[r²SCAN+rVV10] HF-adsorbed α-quartz SiO2(0001) (4.9 molecules/nm², initially bare with Si–O–Si termination), simulation cell with a 1.44 nm² cross-section parallel to the surface (remark: a rebuilt layer, which a real surface needn't reach): surface-modification-induced change in vacuum level relative to the electrostatic potential at the slab center = -0.02 eV
[DFT-r2SCAN] CuAl2 [I4/mcm], Mn-O pair (Mn on Cu's site and interstitial O), θ phase structure, 96-site supercell (remark: not checked against measurements; the functionals find different magnetic states): binding energy of the lowest-energy configuration found (positive = attractive) = 0.076 eV
[RPBE//r²SCAN+rVV10] diamond(100)-(2×1), with one H on each dimer atom, etch step (*C)2(*CH)CH + HCl(g) → (*C)2CHCl + *CH2 (HCl breaking the C-C dimer bond), computational cell spanning 1.01 nm² in the surface plane (remark: r2SCAN+rVV10 missed its lab check on barriers; a higher saddle may lie on the way; the saddle covers only a later part of the step): barrier height ΔE‡ above the adsorbed pre-reaction complex = 2.27 eV, transition state energy E_TS referenced to the free reactants = 2.33 eV, largest energy rise from any state to a later one on the reaction profile (overall barrier) = 2.33 eV
[r²SCAN on HSE06 geometries] rutile GeO2, Mo dopant on a Ge site, charge 0, spin 1, about D2h symmetry, nucleus: Mo with 6 O at 1.97 to 1.99 Å, part of the defect and with the most spin (remark: not checked against measurements): ⁹⁵Mo nuclear quadrupole coupling constant = 9.68 MHz
[harmonic transition-state theory on rev-vdW-DF2] reaction AlH(Cp)* → Al(Cp)* + H* on Al-terminated D023-ZrAl3(110) (remark: this method missed its lab check on barriers): log10(k_f/s⁻¹) at 200 °C = 11.1, log10(k_f/s⁻¹) at 300 °C = 11.4, log10(k_f/s⁻¹) at 400 °C = 11.7, log10 of the reverse rate coefficient in s⁻¹ per surface site at 300 °C, for unit coverages of the reacting species = 11.7
[HSE06 ΔSCF on r²SCAN geometries] InGaZnO4 in a low-density amorphous state at 5.53 g/cm³, Ga atom (with a share of the trapped electrons; neighbours O at 1.87, 1.87 and 2.04 Å; nearest metal Zn at 2.40 Å; 1.45 Å from the defect) at an O vacancy with one H 2.7 Å away (charge -1; as H on metal; the missing O was bonded to 1 Ga and 2 Zn; the metals nearest to the vacant site are Ga at 1.4 Å, Zn at 1.8 Å, Ga at 2.9 Å, Zn at 3.4 Å and Ga at 3.7 Å) (remark: not checked against measurements; a learned potential made the glass; metals trap two of the electrons, and in HSE06 such forms are almost never as stable as charge +1; without the cell's charged background, about 0.2 eV higher per unit of positive charge): gallium 2p core-level binding energy minus its mean value in the film without defects = -0.86 eV
[DFT-r2SCAN] Mo [Im-3m], ordered Mn-for-Mo substitution (1 per 16 Mo sites), neutral Mo15Mn supercell, space group Pm-3m, uniaxial tension along [100], transverse stresses relaxed: lateral strain in the [010] direction at 13.4% elongation = -3.7 %, lateral strain in the [010] direction at 15% elongation = -4.3 %, lateral strain in the [010] direction at 17.5% elongation = -5.3 %
[HSE06 (partly with r²SCAN force constants) + T-matrix and Boltzmann transport] 4H-CSi [P63mc], Ni in an interstitial position, 4H polytype, charge +1, 1 unpaired electron(s), no free-carrier scattering, 1×10²⁰ defects/cm³ (remark: the same calculation in r2SCAN missed its lab check on dopants that give free carriers; the defect's scattering is probably a little low; leaves out scattering by the defect's spin or reorientation; rough, as its electronic state depends on the k-points): mode-averaged phonon-defect scattering rate at ν = 2 THz = 0.64 ns⁻¹, mode-averaged phonon-defect scattering rate at ν = 3 THz = 9.7 ns⁻¹, mode-averaged phonon-defect scattering rate at ν = 4 THz = 79 ns⁻¹, mode-averaged phonon-defect scattering rate at ν = 6 THz = 170 ns⁻¹, mode-averaged phonon-defect scattering rate at ν = 8 THz = 110 ns⁻¹, mode-averaged phonon-defect scattering rate at ν = 12 THz = 93 ns⁻¹
[transition-state theory with Eckart tunneling on CCSD(T)//ωB97X-D3(BJ)] gas-phase formation of SiCl2(OH)2 and HCl from SiCl3OH and H2O by protonolysis (remark: the same calculation in ωB97M-V missed its lab check on rates; part of the path wasn't followed, so the barrier may be higher): log10 of the bimolecular rate constant in cm³/(molecule·s) at 100 °C (high-pressure limit) = -25.1, log10 of the bimolecular rate constant in cm³/(molecule·s) at 200 °C (high-pressure limit) = -22.8, log10 of the bimolecular rate constant in cm³/(molecule·s) at 300 °C (high-pressure limit) = -21.3, log10 of the bimolecular rate constant in cm³/(molecule·s) at 400 °C (high-pressure limit) = -20.2
[rev-vdW-DF2] decomposition of surface-bound HCOOH to surface-bound CHOH and O on Rh(111) with 3.0 coadsorbed PF3 per nm², 1.01 nm² of surface per periodic cell (remark: the barrier may be too high, as the path starts above the reactants' lowest state): O–C distance in the transition state, breaking bond = 2.00 Å, transition-state imaginary-mode wavenumber with immobile slab atoms, sign dropped = 371 cm-1, net Bader charge of the adsorbate at the transition state = -0.50 e, ΔE_ZPE‡ for the forward reaction = -0.05 eV
[RPBE] Ru diffusing along the (10-13) grain boundary with symmetric tilt about [1-210] in hexagonal close-packed Ru (remark: the same calculation in r2SCAN missed its lab check): activation energy for diffusion along [1-210] (including any defect formation energy) = 2.74 eV, activation energy for diffusion along [30-3-2] (including any defect formation energy) = 4.31 eV, activation energy difference relative to bulk diffusion, along the easiest direction = -2.16 eV
[PBE0-D3(BJ)//ωB97X-D3(BJ)] gas-phase formation of Ir(OH)3F3 and HF from Ir(OH)2F4 and H2O by protonolysis (remark: the same calculation in ωB97M-V missed its lab check on activation energies; strong spin-orbit coupling is left out): quartet-path enthalpy barrier at 298 K measured from the separated reactants = 156.2 kJ/mol
[DFT-PBEsol] ZB AsIn, Pb dopant on an In site, charge state +1: separation between the lead atom and each of its 4 nearest arsenic atoms = 2.72 Å
[PBEsol on HSE06 geometries] monoclinic HfO2, Ba dopant on a Hf site complexed with a Ti dopant on a Hf site, charge -3, spin 1/2, about C1 symmetry, nucleus: Ba with 8 O at 2.39 to 3.37 Å, part of the defect, 3.64 Å from the atom with the most spin (remark: the isotropic part lacks core polarization): isotropic ¹³⁷Ba hyperfine coupling a = -2.13 MHz, anisotropic ¹³⁷Ba hyperfine parameter b (A∥ = a + 2b) = -0.51 MHz
[ωB97M-V/SMD//B3LYP-D4] first transition state in the aqueous cleavage of the Si-O bond of Si(OH)3-OH by OH⁻, 4 further explicit waters, etchant at 1 mol/L, associative path; at this point: Si-O forms: Si–O(leaving group) Wiberg bond index = 0.71, intrinsic atomic orbital (IAO) charge on the Si center = 1.89 e, charge of the departing O atom in the intrinsic atomic orbital basis = -0.93 e, Wiberg index for the partially formed Si-O bond = 0.22
[PBE0-D3(BJ) on r²SCAN+rVV10 geometries] amorphous Nb2O5, one N2 molecule, at one cell's lowest site, centred 2.77 Å from the nearest atom of the undisturbed glass, closest contact N to O 2.78 Å (remark: not checked against measurements; a learned potential made the glass): binding energy of the dissolved species in the host (free gas as zero, negative if bound) = -0.20 eV